{"formula": "tetragonal Cu9Ta10F60", "sg": "I4/m", "case": "element: Cu", "xc": "r2SCAN+U+V (U and V by linear response)", "largest magnetic moment on any atom calculated with r2SCAN+U+V [Bohr magnetons]": 0.85}